| crystal | case | functional | remark | common logarithm of the net per-site reaction rate in s⁻¹ at 150 °C, competition from other reactions ignored | common logarithm of the net per-site reaction rate in s⁻¹ at 250 °C, competition from other reactions ignored | common logarithm of the net per-site reaction rate in s⁻¹ at 350 °C, competition from other reactions ignored |
|---|---|---|---|---|---|---|
| amorphous SiO2 with 4.1 OH/nm² | reaction [C4H10O3P]* + Ru(tmm)(CO)3 → [C4H10O3P]Ru(tmm)(CO)2* + CO (Ru(tmm)(CO)3 = tricarbonyl(trimethylenemethane)ruthenium) at a full inhibitor layer of butylphosphonic acid (bound by BuPO3H2 + OH* → PC4H10O3* + H2O; 3.4 per nm²), less one molecule per cell,, surface cell area 1.45 nm², p = 10 Pa | transition-state theory on HSE06-D3(BJ)//r²SCAN+rVV10 | not checked against measurements; an unconfirmed saddle; one patch of a glass that a learned potential made; the slab has a lower form; with estimated vibrations | -14.3 | -11.9 | -10.3 |